DFT results

Ti2TaW3 [P3m1] by EAM (force field) => elastic stiffness constant C44 68.73 GPa, VRH Poisson's ratio 0.298, longitudinal sound velocity vl (polycrystalline) 4.698 km/s, isotropic aggregate VS 2.518 km/s, elastic-constant Debye temperature TD 326.1 K
SnGeS4 [P2_1] by r2SCAN => directional harmonic mean hole mass ⟨1/mh*⟩⁻¹ 1.637 m_0, max. Γ phonon freq. (computed cell) 421.9 cm^-1, E_mix (ref. SnS2 and GeS2, both P21) -16.39 meV atom⁻¹